Simulation summary

Ga₄InAs₂Sb₃(100) surface in I-4m2, 6.4 Å film by HISS => calculated E_g 0.48 eV
Ga₂In₃As₃Sb₂(010) surface in Imm2, 4.3 Å film by HSE => calculated E_g 1.04 eV